rhombohedral CsTi$_{2}$S$_{4}$ (R-3m) by DFT (PBE) -> net spin moment 0.00 μ_B/atom
cubic Zn$_{2}$B$_{3}$O$_{6}$ (I-43m) by DFT-LDA -> net spin moment 0.00 μ_B/atom
HgNbS2 (P-6m2) by DFT (PBE) -> net spin moment 0.00 μ_B/atom
Tl2WSe4 (C222) by vdW-DF-cx -> net spin moment 0.00 μ_B/atom
NaLiZnS2 (P3m1) by r2SCAN meta-GGA -> net spin moment 0.00 μ_B/atom
orthorhombic Ca$_{3}$SiO (Pnma) by r²SCAN+rVV10 -> net spin moment 0.00 μ_B/atom
CsIF6 (R-3) by vdW-DF-cx -> net spin moment 0.00 μ_B/atom
rhombohedral LiBeN (R-3m) by r2SCAN meta-GGA -> net spin moment 0.00 μ_B/atom
cubic AcO (Fm-3m) by DFT (PBE) -> net spin moment 0.00 μ_B/atom
tetragonal LaIr$_{2}$P$_{2}$ (P4/nmm) by r2SCAN meta-GGA -> net spin moment 0.00 μ_B/atom
tetragonal LiRhBi (P4/nmm) by r²SCAN+rVV10 -> net spin moment 0.00 μ_B/atom
rhombohedral BiAlO$_{3}$ (R3c) by r²SCAN+rVV10 -> net spin moment 0.00 μ_B/atom
CoB3S3 (Cmc21) by DFT (PBEsol) -> net spin moment 0.00 μ_B/atom
tetragonal CdZnS$_{2}$ (I-42d) by r²SCAN+rVV10 -> net spin moment 0.00 μ_B/atom
beta-DyAl$_{3}$ by r2SCAN meta-GGA (remark: 4f moments left out) -> net spin moment 0.00 μ_B/atom
tetragonal LaYNi$_{4}$ (P4/nmm) by r2SCAN meta-GGA -> net spin moment 0.00 μ_B/atom
NdBeON (P63mc) by r2SCAN meta-GGA (remark: 4f moments left out) -> net spin moment 0.00 μ_B/atom
ThCuAsO (P4/nmm) by r²SCAN+rVV10 -> net spin moment 0.00 μ_B/atom
orthorhombic BaBe$_{2}$S$_{3}$ (Cmcm) by r²SCAN+rVV10 -> net spin moment 0.00 μ_B/atom
CsH (Cmcm) by r²SCAN+rVV10 -> net spin moment 0.00 μ_B/atom
trigonal CaAl$_{12}$Si$_{4}$O$_{27}$ (P-3) by r2SCAN meta-GGA -> net spin moment 0.00 μ_B/atom
tetragonal PaON (P4/nmm) by r2SCAN meta-GGA -> net spin moment 0.00 μ_B/atom
orthorhombic LaNiGeSi (Cmcm) by DFT-LDA -> net spin moment 0.00 μ_B/atom
monoclinic K$_{2}$Re$_{3}$Se$_{6}$ (C2/c) by r2SCAN meta-GGA -> net spin moment 0.00 μ_B/atom